Calculated properties

Within PBE0-D3(BJ)/SMD//B3LYP-D4, the GeH2(GeH3)–OH + HF reaction in water (Ge–O cleavage, cluster model of Ge) (plus 3 explicit H2O, etchant conc. 1 M, proceeding associatively) (remark: this method missed its lab check) is found to have a Gibbs free energy of association of the separated reactants into the reactant complex at 25 °C of 11.7 kJ/mol, a Gibbs activation energy ΔG‡ of TS1 measured from the separate reactants (4 H transfers with formation of the Ge-F bond, 25 °C) of 63.4 kJ/mol, a ΔG_IM relative to the sum of the isolated reactants (adduct intermediate, T = 25 °C) of 14.7 kJ/mol and a relative free energy of the product complex (PC) at 25 °C, with the sum of the isolated reactants set to zero of 13.8 kJ/mol. An O atom (bonded to C, and to 2 Mo of the surface) of intact adsorbed HCOOH on clean (110) surface of molybdenum (adsorbed at a surface density of 0.89 × 10¹⁴ per cm²) was studied in r2SCAN ΔSCF on r2SCAN+rVV10 geometries, where its O 1s core-level binding energy relative to E_F (calibrated against one experimental peak) equals 531.31 eV. Within rev-vdW-DF2, the reaction SiI3OH* → SiI2OH* + I* on Si-terminated tetragonal WSi2(112) (remark: not checked against measurements) is found to have a Δ_rE for separately adsorbed species of -1.69 eV. oxygen interstitial (O_i) in a-InGaZnO4 quenched at a rate of 3 K/ps (at a site where it rests at charge 0 as a peroxide ion, with O bonded to Ga at 1.98 Å, In at 2.39 Å, In at 2.48 Å, and O bonded to Zn at 2.09 Å, Zn at 2.12 Å, Ga at 2.13 Å) was studied in r2SCAN (remark: a learned potential made the glass; not checked against measurements, and a related check on crystals missed; one site in one model; includes a lasting rearrangement of the glass), where its (2-/0) defect level above the top of the valence band equals 0.95 eV. Within r2SCAN + Landauer transport, the (21-31) twin in hcp Ru with O atoms at the boundary (interstitial site, solute coverage 1.07 atoms/nm²) (remark: this method missed its lab check on pure metals' clean boundaries; may not be converged) is found to have a solute-induced increase in specific grain boundary resistance of 0.056 fΩ m², a Sharvin-corrected specific resistance of 0.823 fΩ m², an average probability of electron reflection of 55.5 % and an area-normalized Landauer conductance of 0.6747 ×10¹⁵ S/m². Within ωB97M-V//ωB97X-D3(BJ), the gas-phase dissociation InMe2(PH3)⁺ → InMe(PH3)⁺ + CH3 (remark: not checked against measurements) is found to have a ΔE_diss(0 K) of 2.81 eV. the product-side complex on the gas-phase pathway from MoCl5 + Si(NH2)3 to MoCl4 + SiCl(NH2)3 (triplet; second reactant: a molecular model of a K centre, which is a threefold Si with an unpaired electron; surface modeled: silicon nitride) was studied in ωB97X-V, where its r_Mo–Cl (bond cleaved in the reaction) equals 4.52 Å, its Mo-Cl MBO (bond broken on reaction) equals 0.00, its Si–Cl separation for the bond created by the reaction equals 2.03 Å and its MBO of the Si–Cl bond that forms in the reaction equals 1.25. Within HSE06, interstitial H near the interface of HfO2 on In-terminated InP(001) (0.1 Å into the amorphous HfO2 from interface 2, the lower cation-terminated (001) face of InP against HfO2, bonded to 1 O at charge +1, bonded to 1 O at charge -1) (remark: one site in one model; one charge is only metastable; the H stays a proton, with its electrons on the stack's own atoms; this method missed its lab check) is found to have a Fermi level position above the InP VBM where the stable charge state changes between +1 and 0 of 1.84 eV, a (+1/0) charge transition level below the CBM of InP of -0.52 eV, an E(+1/0) − E_V, with E_V of amorphous HfO2 of 3.38 eV and a separation between the amorphous HfO2 conduction-band edge and the +1/0 trap level, E_C − E_t of 2.17 eV. Within PBEsol ΔSCF on r2SCAN+rVV10 geometries, a surface Zn atom (bonded to 4 O; 1.3 Å below the adsorbate-free surface's top heavy atom; one of 2 alike) beside reacted acetylacetone (enol) (split into C5H7O2 (on Zn) and H (on O)) on hydroxylated wurtzite ZnO(0001) with a bridging OH density of 5.6 × 10¹⁴ cm⁻² (adsorbed at a surface density of 0.92 × 10¹⁴ per cm²) (remark: the slab has an unscreened polarization field; the slab's own field lowers the top's lines by roughly 0.2 eV against the substrate's; its calibration, in a metal, may not carry over; other products may be lower) is found to have a Zn 2p3/2 BE (vs. E_vac of the adsorbate-free surface, one-point calibration to experiment) of 1024.47 eV. Within r2SCAN ΔSCF on r2SCAN+rVV10 geometries, a C atom (in C3H7AlO; bonded to 3 H and C; one of 2 alike) of the adsorbed product of the step O-H* + O-AlMe(OiPr)* → (O)2Al(OiPr)* + CH4 (earlier: AlMe2(OiPr) monomer binds at O-H and loses Me as CH4) on OH-terminated amorphous SiO2 (4.1 OH nm⁻²) (adsorbed at a surface density of 0.69 × 10¹⁴ per cm²) (remark: not checked against measurements; one small patch, and a learned potential made the glass; the surface is metastable, as it has a lower form; the product may have lower forms) is found to have a C 1s core-level shift (CLS) referenced to the C atom with 3 H and one C as neighbors in an isolated AlMe2(OiPr) molecule of 0.42 eV, an initial-state part of the C 1s shift (relative to C bonded to 3 H and C in gaseous AlMe2(OiPr)) of 0.84 eV and a final-state (screening) part of the C 1s shift (relative to C bonded to 3 H and C in gaseous AlMe2(OiPr)) of -0.42 eV. Within optB88-vdW//rev-vdW-DF2, the decomposition SiCl2I* → SiClI* + Cl* over MnP-structured RhSi (011), Si termination, axes b < a < c (remark: the same calculation in rev-vdW-DF2 missed its lab check; the saddle has no imaginary mode on a rigid slab) is found to have an E_a from the adsorbed reactant of 0.06 eV. Within PBE0-D3(BJ) on r2SCAN+rVV10 geometries, the reaction Si-O + H2O → Si-OH + H-O of one molecule with one Si-O bond in a-SiO_x with x = 1.5 (simulation cell: Si44O66) (lowest value found among bonds of this type) (remark: barely checked against measurements; the glass is a bond-switching model; probably about 0.2 eV too low, to judge by coupled cluster on molecules) is found to have a TS energy (relative to the isolated molecule and bare glass) of 0.53 eV.